First-principles data

ordered GaP0.8Sb0.2 (Imm2, No. 44) by DFT-HSE06 => a-axis length 3.954 Å, length of lattice vector b 19.80 Å, c 5.591 Å, calculated density 4.510 g cm⁻³, average nearest-neighbor distance 2.391 Å, smallest first-neighbour distance of antimony 2.566 Å
Mg2HgZnTeS3 (Cm) by DFT-r2SCAN => volume per atom 24.9 Å³ per atom
2H-gallium monoarsenide by DFT-r2SCAN => enthalpy of formation -0.45 eV per atom; vs experimental value: GaAs (F-43m): formation enthalpy -71 kJ/mol (298 K)
Mo6NbW (Amm2, No. 38) by DFT-r2SCAN => calculated Eg 0.00 eV
Pt2Rh (P-3m1, No. 164) by LAK => density of electronic states g(E) within roughly 0.2 eV on either side of the Fermi level 1.873 states/eV per atom, average electron speed at the Fermi level 3.416 10⁵ m/s
InGaAl4N3P3 (Cm) by r²SCAN0+SOC => volume per atom 15.6 Å³ per atom
Ag4Al (I4/m, No. 87) by optPBE-vdW => density of electronic states g(E) within roughly 0.4 eV on either side of the Fermi level 0.283 states/eV per atom
GeMoSi3V (Cm, No. 8), +4.5% (100) biaxial strain by optB88-vdW => density of electronic states g(E) within roughly 0.2 eV on either side of the Fermi level 0.396 states/eV per atom